First-principles data

## La3Fe2B2N3 (I4/mmm)
hybrid DFT (HSE06) results
computed band gap: 0.00 eV

## GeSb3 (R-3m)
DFT (r2SCAN) results
computed band gap: 0.00 eV